Calculated properties

crystal & symmetry & system & theory & remark & result \\
\hline
β-phase Ga2O3 (010) facet with a hydroxyl layer of 5.8 terminally bound and 5.8 bridge-bonded OH per nm² & - & surface Ga atom (bonded to 5 O, and to O of the adsorbate; 1.8 Å below the adsorbate-free surface's top heavy atom) beside the adsorbed product of the step O-GaEt2* + N2O → O-GaEt(OEt)* + N2 (earlier: GaEt3 binds at O-H and loses Et as C2H6), 0.73 nm⁻² coverage & r2SCAN on r2SCAN+rVV10 geometries & the product may have lower forms & Bader charge on Ga in the ground state 1.99 e; final-state Bader charge of Ga, including the core-hole charge 2.40 e \\
TiTaN2 & I4_1/amd, No. 141 & Ga_N defect, alloy with an ordered atomic arrangement & r2SCAN & - & Bader charge on Ga -1.20 e; μ(Ga) 0 μ_B; relaxation volume 14.5 Å³; shortest Ga-Ti interatomic distance 2.31 Å; shortest Ga-Ta interatomic distance 2.38 Å; shortest Ga-N interatomic distance 2.95 Å \\
bare GaN(10-10) & - & surface Ga atom (bonded to 4 N, and to Al of the adsorbate; 1.2 Å below the adsorbate-free surface's top heavy atom) beside intact adsorbed AlCl3, coverage 1.01 per nm² & r2SCAN on r2SCAN+rVV10 geometries & at best metastable, as a reacted form is lower & Bader charge on Ga in the ground state 1.54 e; final-state Bader charge of Ga, including the core-hole charge 1.86 e \\
zinc-blende GaAs & F-43m & Ga on As's site next to Mg on Ga's site, charge +3, atom: Ga with 3 As at 2.40 to 2.49 Å and 1 Mg at 2.77 Å, 2.7 Å from the defect & r2SCAN & - & ground-state Bader charge of Ga 0.30 e; shift in the QTAIM atomic charge of Ga from its value in the defect-free crystal -0.37 e \\
wurtzite AlN & P6_3mc, No. 186 & Ga_Al-S_N pair, charge +1, atom: Ga with 3 N at 1.90 to 1.91 Å and 1 S at 2.23 Å, part of the defect & r2SCAN & - & ground-state Bader charge of Ga 1.53 e \\
Ti2CN & I4_1/amd, No. 141 & added Ga atom, ordered alloy, substitutional on the N sublattice via kick-out of the host N & r2SCAN & - & Bader charge on Ga -0.41 e; μ(Ga) 0 μ_B; relaxation volume 21.0 Å³; shortest Ga-C interatomic distance 1.87 Å; shortest Ga-Ti interatomic distance 2.33 Å \\
diamond-cubic Ge & - & C_Ge-Ga_Ge pair, at the measured lattice, charge -1, atom: Ga with 1 C at 2.09 Å and 3 Ge at 2.49 Å, part of the defect & r2SCAN & - & ground-state Bader charge of Ga 0.62 e \\
Ni2Si & Pnma & Ga migration by the interstitial mechanism, axes b < a < c & r2SCAN & - & Q_Bader(Ga), lowest-energy state 0.45 e; magnetic moment of the gallium atom in the minimum-energy configuration 0 μ_B; relaxation volume in the lowest-energy state 20.5 Å³; shortest Ga-Ni distance in the lowest-energy state 2.34 Å; shortest Ga-Si distance in the lowest-energy state 2.64 Å \\
α-cristobalite SiO2(101) with 4.9 single silanols per nm² & - & Ga atom (in C6H18ClGaSbSi2; bonded to Cl and Sb, and to 2 O of the surface) of the adsorbed product of the step O-GaCl2* + Sb(SiMe3)3 → O-GaCl(Sb(SiMe3)2)* + SiMe3Cl (earlier: GaCl3 monomer binds at O-H and loses Cl as HCl), coverage 0.61 per nm² & r2SCAN on r2SCAN+rVV10 geometries & the product may have lower forms; less sure, as electrons probably drifted into a level that the hole pulls down & final-state Bader charge of Ga, including the core-hole charge 1.45 e; gain in QTAIM electron population of the adsorbate due to the core hole (exaggerates the charge transfer) 0.20 \\
MoP & P-6m2, No. 187 & Ga_Mo defect & r2SCAN & - & Bader charge on Ga 0.81 e; μ(Ga) 0 μ_B; relaxation volume 4.6 Å³; shortest Ga-P interatomic distance 2.52 Å; shortest Ga-Mo interatomic distance 3.18 Å \\
HfN & Fm-3m, No. 225 & vacancy-mediated migration of Ga, substituting for Hf, as a complex with a vacant Hf site & r2SCAN & - & Q_Bader(Ga), lowest-energy state 1.63 e; magnetic moment of the gallium atom in the minimum-energy configuration 0 μ_B; relaxation volume in the lowest-energy state -5.3 Å³; shortest Ga-N distance in the lowest-energy state 2.04 Å \\
bare β-Si3N4(0001) & - & Ga atom (bonded to 2 C, and to N of the surface) of intact adsorbed GaEt3, coverage 0.67 per nm² & r2SCAN on r2SCAN+rVV10 geometries & the surface is metastable, as it has a lower form; partly dissociated, with a bond stretched by over 18%; at best metastable, as a reacted form is lower & Bader charge on Ga in the ground state 1.36 e; final-state Bader charge of Ga, including the core-hole charge 1.61 e; gain in QTAIM electron population of the adsorbate due to the core hole (exaggerates the charge transfer) 0.28 \\
amorphous InGaZnO4 with 6.9 OH per nm² & - & surface Ga atom (bonded to 3 O, and to N of the adsorbate; 1.5 Å below the adsorbate-free surface's top heavy atom) beside the adsorbed product of the step O-SnMe(NMe2)2* + H2O → O-SnMe(NMe2)(OH)* + HNMe2 (earlier: SnMe(NMe2)3 binds at O-H and loses NMe2 as HNMe2), coverage 0.86 per nm² & r2SCAN on r2SCAN+rVV10 geometries & one small patch, and a learned potential made the glass; the surface is metastable, as it has a lower form; the product may have lower forms & Bader charge on Ga in the ground state 1.84 e; final-state Bader charge of Ga, including the core-hole charge 2.21 e \\
zinc-blende GaSb & F-43m & vacancy of Sb next to interstitial H, charge 0 & r2SCAN & - & Bader charge on a single Ga atom at 2.1 Å from the defect centre 0.48 e; ⟨q_Bader⟩ over 2 Ga atoms at 2.4 Å from the defect centre 0.28 e; Bader charge on a single Ga atom at 3.3 Å from the defect centre 0.31 e; ⟨q_Bader⟩ over 3 Sb atoms at 3.9 Å from the defect centre -0.32 e; ⟨q_Bader⟩ over 2 Sb atoms at 4.0 Å from the defect centre -0.29 e; ⟨q_Bader⟩ over 4 Sb atoms at 4.4 Å from the defect centre -0.32 e \\